First-principles data

Crystal	Space group	Theory	Remark	Energy of formation [eV per atom]
monoclinic LiBiO2	P21/m, No. 11	MS2	doubtful: it includes the strain energy of another functional's geometry	-1.45
tetragonal Ti5ZnTl2	I4/mmm, No. 139	PBEsol	-	-0.01
LaTi2FeO6	R3	r²SCAN	-	-3.02
trigonal VMo2TaS8	P3m1, No. 156	rev-vdW-DF2	-	-1.07
tetragonal Sc5OsPd4	P4/mmm, No. 123	HSE06	-	-0.98
orthorhombic YSc2Ge4	Immm, No. 71	PET-OMat-S (machine-learned potential)	-	-0.69
monoclinic CH7N3O3	P21/c, No. 14	MACE-MPA-0+D3(BJ) (machine-learned potential)	doubtful: it relaxed to a cell whose proportions differ from the given one's by over 8%	-0.50
cubic NbCu3	Fm-3m, No. 225	MACE-MPA-0 (machine-learned potential)	-	0.11
cubic Sr2MnReO6	Fm-3m, No. 225	PBEsol	doubtful	-2.26
cubic TaCoNiAl	F-43m, No. 216	PBEsol	-	-0.44
tetragonal Ba2LiIn7	P-4m2, No. 115	PET-OMAD-S (machine-learned potential)	-	-0.40
rhombohedral ZnAl4P4S	R3m, No. 160	LDA	doubtful: it includes the strain energy of another functional's geometry	-0.68
orthorhombic Sc2Ti2BiSb	Cmmm, No. 65	SG4	-	-0.63
tetragonal La2Rh4FeBi3	P-4m2, No. 115	MACE-MPA-0 (machine-learned potential)	not the ground state	-0.45
trigonal Mn2FeNi9	P-3m1, No. 164	HSE06	-	-0.27
tetragonal ZrWCoSi2	I-4m2, No. 119	r²SCAN	doubtful: it includes the strain energy of another functional's geometry	-0.36
tetragonal Sc2CoGa	P4/mmm, No. 123	PBEsol	-	-0.52
rhombohedral Mg3IrO6	R-3, No. 148	r²SCAN	-	-2.04
cubic HfPo	F-43m, No. 216	HSE06	doubtful: it includes the strain energy of another functional's geometry	0.65
monoclinic Sc6Ru3Zn3BC2	C2/m, No. 12	PET-OMat-S (machine-learned potential)	-	-0.43
Ca2FeO3Br	P4/nmm	r2SCAN+D3(BJ)	not the ground state	-2.56
trigonal Sn9C7	P3m1, No. 156	HSE06	doubtful: it includes the strain energy of another functional's geometry	1.14
orthorhombic Ru2Cu7	Immm, No. 71	MACE-MPA-0 (machine-learned potential)	-	0.09
monoclinic Ga4SnSb2Te	Cm, No. 8	PET-MAD-S 1.6 (machine-learned potential)	-	-0.16